Simulation summary

According to DFT-PBEsol, S substituting for As (site 1 of 3) in Nb6As5P (C2) (1 in 15) has a substitution energy of -0.83 eV.
According to DFT-PBEsol, the Au_Pb defect (site 1 of 2) in Pb4SnSe5 (C2/m) (1 in 12) has a substitution energy of 1.86 eV.
According to DFT-PBE, the (110) surface of Ge (Ia-3) (7.5 Å film, hydrogen-capped) has an electron affinity of 4.00 eV.
According to DFT-PBE, Pt2GeSi (P21/m) has a shortest distance between two atoms of 2.425 Å.